{"compound": "gaseous RuS3⁻", "system": "doublet, anion of: ruthenium trisulfide", "method": "ωB97M-V//ωB97X-D3(BJ)", "electronic energy of the quartet relative to the doublet [eV]": 0.19}
{"compound": "the transition state of the gas-phase abstraction PtCl2(CO)2 + SiH3 → PtCl(CO)2 + SiH3Cl", "system": "doublet path", "method": "ωB97X-D3(BJ)", "net spin population on the first reactant's atoms": 0.89}
{"compound": "aqueous cleavage of the Ge-Si bond of Ge(OSiH3)3-SiH3 (a cluster model of SiGe under its native oxide) by water", "system": "adduct-free direct route in pure H₂O, 3 explicit waters in addition to the reactants", "method": "r2SCAN-D4/SMD//B3LYP-D4", "remark": "this method missed its lab check", "Gibbs energy of the reactant complex relative to the separated reactants (25 °C) [kJ/mol]": 22.0, "Gibbs energy of the transition state relative to the separated reactants (Ge-O forms, Ge-Si breaks and H transfer, 25 °C) [kJ/mol]": 168.2, "Gibbs energy of the product complex relative to the separated reactants (25 °C) [kJ/mol]": 9.8}
{"compound": "aqueous half-reaction [Pt(OH)3(H2O)3]⁺ + 2 H⁺ + 2 e⁻ ⇌ [Pt(OH)(H2O)3]⁺ + 2 H2O", "method": "ωB97M-V/SMD//B3LYP-D4 with 12 explicit outer waters plus a DLPNO-CCSD(T) correction found without them", "remark": "the method's mean absolute error on like measurements is 0.09 V", "standard reduction potential vs SHE [V]": 0.91}
{"compound": "a-In–Ga–Zn–O with cation ratio In:Ga:Zn = 2:1:2", "system": "O atom (bonded to 2 In and 2 Zn; 3.81 Å from the defect) at an O vacancy holding two H (charge +2; as one H on metal and a hydroxyl; the missing O was bonded to 2 In and 2 Zn; nearest metals In at 2.2 Å, In at 2.6 Å, Zn at 2.7 Å, Zn at 3.0 Å and In at 3.8 Å)", "method": "HSE06 on r2SCAN geometries", "remark": "such values missed their lab check; a learned potential made the glass; the structure isn't a minimum in HSE06", "quadrupole coupling C_Q of ¹⁷O [MHz]": -1.12}
{"compound": "diffusion of the Si vacancy along the (011) twin boundary in MnP-type NiSi", "method": "RPBE", "remark": "not checked against measurements", "segregation energy from the same defect in bulk NiSi (negative if bound) [eV]": -0.24}
{"compound": "aqueous equilibrium [Cd(H2O)7]²⁺ + C2H4O7P2⁴⁻ ⇌ [Cd(C2H4O7P2)(H2O)4]²⁻ + 3 H2O", "system": "ligand, in any protonation state: 1-hydroxyethane-1,1-diphosphonate", "method": "r2SCAN-D4/SMD//B3LYP-D4 with no outer waters", "remark": "the same calculation in ωB97M-V/SMD missed its lab check; the method's mean absolute error on like measurements is 8.8 log units", "log10 of the binding constant at 25 °C": 27.9}
{"compound": "amorphous Si3N4 with 4.3 NH2 and 4.3 NH per nm²", "system": "reaction FC6H4NH2 → C6H5FN* + H* (by N-H scission, opening one of the surface's Si-N bonds), 1.16 nm² cell, gas at 10 Pa", "method": "transition-state theory on r2SCAN+rVV10", "remark": "this method missed its lab check on sticking probabilities; a lower path may exist; its edge-sharing tetrahedra may be unusually reactive; one patch of a glass that a learned potential made; the adsorbed and transition states count from slightly different forms of the surface; the product can fall back, so it assumes a further step that takes 1 s; the slab has a lower form", "log10 of the net rate per site in s⁻¹, ignoring competing reactions (150 °C)": -9.0, "log10 of the net rate per site in s⁻¹, ignoring competing reactions (250 °C)": -7.9, "log10 of the net rate per site in s⁻¹, ignoring competing reactions (350 °C)": -8.7, "log10 of the net rate per site in s⁻¹, ignoring competing reactions (450 °C)": -9.4}
{"compound": "N_O in amorphous In-Ga-Zn-O (In:Ga:Zn = 4:1:1)", "method": "DD-PBE0", "remark": "a learned potential made the glass; not checked against measurements, and a related check on crystals missed; the sites that gave a value needn't be typical", "standard deviation over sites of the reaction energy of filling the O vacancy (from ½N2, charge +2 when empty and -1 when filled, Fermi level at the conduction band minimum) [eV]": 0.58}
{"compound": "the gas-phase protolysis SiCl(CH3)3 + CH3OH → Si(CH3)3(OCH3) + HCl", "method": "transition-state theory with Eckart tunneling on CCSD(T)//ωB97X-D3(BJ)", "remark": "the same calculation in ωB97M-V missed its lab check on rates", "log10 of the rate constant in cm³ molecule⁻¹ s⁻¹ (100 °C, high-pressure limit)": -28.4, "log10 of the rate constant in cm³ molecule⁻¹ s⁻¹ (200 °C, high-pressure limit)": -25.5, "log10 of the rate constant in cm³ molecule⁻¹ s⁻¹ (300 °C, high-pressure limit)": -23.5, "log10 of the rate constant in cm³ molecule⁻¹ s⁻¹ (400 °C, high-pressure limit)": -22.2}
{"compound": "the gas-phase dissociative ionization e⁻ + AsHMe2 → AsMe2⁺ + H + 2 e⁻", "method": "B2GP-PLYP-D3(BJ)//ωB97X-D3(BJ)", "remark": "not checked against measurements", "thermochemical threshold energy at 0 K [eV]": 10.80}
{"compound": "aqueous-phase scission of the hafnium–oxygen bond in Hf(OH)₃-OHf(OH)₃ (a molecular model for HfO₂) by the F⁻ ion", "system": "1 further explicit water, etchant at 1 mol/L, a path on which the metal first binds the new group", "method": "LC-ωPBE-D3(BJ)/SMD//B3LYP-D4", "remark": "this method missed its lab check; the metal has fewer neighbors than in many solids, so may react far more easily than its film; the metal may hold too few waters; with so few waters the separated reactants lie too high, so the etchant seems too reactive; ωB97M-V's barriers on metals are below measured ones; forms with a further bridge, which can be much lower, were left out", "Gibbs energy barrier at 25 °C (largest rise from the reactants or any minimum reached first) [kJ/mol]": 64.5, "log10 of the Eyring rate per bond in s⁻¹ (25 °C, 1 mol/L of etchant)": 1.5}
{"compound": "amorphous SiO₂ on the (2̄01) surface of β-Ga₂O₃", "system": "O atom (bonded to 3 Ga at 1.83 to 1.92 Å; 5.8 Å into the β-Ga2O3 from the interface) in a stack", "method": "HSE06 ΔSCF", "remark": "atoms' shifts narrowly missed their lab check; one small model of the interface", "core-level O 1s binding-energy shift (relative to the mean line inside the β-Ga2O3) [eV]": 0.14}
{"compound": "Al₂O₃/In₀.₅Ga₀.₅As(110) stack", "system": "Ga atom (bonded to 3 As at 2.43 to 2.46 Å; 0.0 Å from the defect's centre; 1.3 Å into the In0.5Ga0.5As from the interface) at a Ga dangling bond (backed by three As) (charge +1; 1.3 Å into the In0.5Ga0.5As from the interface) in a stack", "method": "HSE06", "remark": "one small model of the interface; the alloy is an ordered stand-in", "intrinsic-atomic-orbital (IAO) charge of Ga (ground state) [e]": 0.24}
{"compound": "the reaction SiHOH* → OH* + SiH* on Ru/Si-terminated CsCl-type RuSi(110)", "method": "RPBE//rev-vdW-DF2", "activation barrier from the adsorbed reactant [eV]": 1.22}
{"compound": "elementary step CH₃CH* + * → CH₃C* + H* on CoSi₂(111) with Si termination", "method": "harmonic transition-state theory on r2SCAN+rVV10//rev-vdW-DF2", "remark": "the same calculation in rev-vdW-DF2 missed its lab check on barriers", "log10 of the forward rate constant in s⁻¹ (200 °C)": 0.4, "log10 of the forward rate constant in s⁻¹ (300 °C)": 2.7, "log10 of the forward rate constant in s⁻¹ (400 °C)": 4.4, "log10 of the backward rate constant in s⁻¹ (300 °C, per site at unit coverages)": 6.4}
{"compound": "atomic H adsorbed on bare GaN(10-10)", "system": "coverage 1.01 per nm²", "method": "ωB97M-V//r2SCAN+rVV10", "remark": "not checked against measurements", "adsorption energy (negative if bound) [eV]": -2.97, "adsorption energy (against half a free H2 molecule) [eV]": -0.62}
{"compound": "amorphous InGaZnO₄", "system": "O atom (neighbours Ga at 1.84 Å (which has 4 O), Zn at 1.86 Å (4 O), In at 2.21 Å (6 O); 2.34 Å from the defect) at an O vacancy holding one H (charge +1; as H on metal; the missing O was bonded to 1 In and 2 Ga; nearest metals Ga at 1.9 Å, Ga at 2.1 Å, In at 2.3 Å, Zn at 2.8 Å and Zn at 3.1 Å)", "method": "r2SCAN ΔSCF", "remark": "not checked against measurements; a learned potential made the glass; includes a lasting rearrangement of the glass; without the cell's charged background, about 0.2 eV higher per unit of positive charge", "core-level O 1s binding-energy shift (relative to its element's mean in the defect-free film) [eV]": -0.04}
{"compound": "α-Al2O3", "space_group": "R-3c", "system": "Rh on Al's site", "method": "DD-RSH-CAM", "remark": "less sure for a partly filled d or f shell; the host's gap may be too wide", "transition level above valence band (+1/0) [eV]": 2.52, "transition level below conduction band (+1/0) [eV]": 7.46, "transition level above valence band (0/-1) [eV]": 6.33, "transition level below conduction band (0/-1) [eV]": 3.65, "transition level above valence band (-1/-2) [eV]": 7.16, "transition level below conduction band (-1/-2) [eV]": 2.82}
{"compound": "adsorbed cyclic C(CC)CCHCHCH on the NiAl(110) surface exposing both Al and Ni", "method": "r2SCAN+rVV10//rev-vdW-DF2", "remark": "the same calculation in rev-vdW-DF2 missed its lab check", "formation energy (against CH4(g) and H2(g)) [eV]": 10.58}
{"compound": "amorphous Si₂N₂O surface with 1.7 NH₂/nm², 3.4 OH/nm² and 3.4 NH/nm²", "system": "etch step (*NH)2(*O)Si(OH) + HF(g) + NH3(g) → (*NH)(*O)SiF(OH) + *NH2 + NH3(g) (HF breaking the Si-N back bond, with NH3 as the proton's relay), cleavage of the 1.73 Å bond of the Si initially coordinated by O at 1.62 and 1.66 Å and N at 1.70 and 1.73 Å, cell area 1.18 nm²", "method": "HSE06-D3(BJ)//r2SCAN+rVV10", "remark": "one patch of a glass that a learned potential made; one site of one small amorphous model; the surface is metastable, as it has a lower form", "computed gap of the thin slab with its surface states (before the step) [eV]": 5.19, "highest occupied level of the slab (before the step, relative to vacuum) [eV]": -6.25, "lowest unoccupied level of the slab (before the step, relative to vacuum) [eV]": -1.06, "computed gap of the thin slab with its surface states (at the transition state) [eV]": 4.79}
{"compound": "O-deficient monoclinic HfO₂ (P21/c) with 3.12% of O sites vacant and uncompensated", "system": "in-plane lattice fixed to that of the (111)-oriented polar phase under 0% biaxial strain, own lowest-energy orientation, Hf₃₂O₆₂ supercell", "method": "r2SCAN+rVV10", "remark": "not checked against measurements; the monoclinic phase is strongly distorted", "shortest edge of the pseudocubic cell [Å]": 5.048, "middle edge of the pseudocubic cell [Å]": 5.160, "longest edge of the pseudocubic cell [Å]": 5.366}
{"compound": "OH-terminated amorphous HfO₂ (6.7 OH nm⁻²)", "system": "reaction [C4H9S]* + Hf(NEtMe)4 → NEtMe* + [C4H9S]Hf(NEtMe)3 (Hf(NEtMe)4 = tetrakis(ethylmethylamido)hafnium) at a full inhibitor layer of butanethiol (bound by BuSH + OH* → C4H9S* + H2O; 3.3 per nm²), surface cell area 1.19 nm², p = 10 Pa", "method": "transition-state theory on optB88-vdW//r2SCAN+rVV10", "remark": "not checked against measurements; from a constrained structure, not a true saddle; one patch of a glass that a learned potential made; with estimated vibrations", "log10 of the net rate per site in s⁻¹, ignoring competing reactions (150 °C)": -7.0, "log10 of the net rate per site in s⁻¹, ignoring competing reactions (250 °C)": -7.1, "log10 of the net rate per site in s⁻¹, ignoring competing reactions (350 °C)": -7.1}
{"compound": "gas-phase reaction Mg(iBu)Cl → MgCl + iBu", "method": "a collision-limit estimate on CCSD(T)//PBE0-D3(BJ)", "remark": "not checked against measurements", "log10 of an upper bound on the high-pressure rate constant in s⁻¹ (200 °C)": -9.3, "log10 of an upper bound on the high-pressure rate constant in s⁻¹ (300 °C)": -4.4, "log10 of an upper bound on the high-pressure rate constant in s⁻¹ (400 °C)": -0.9}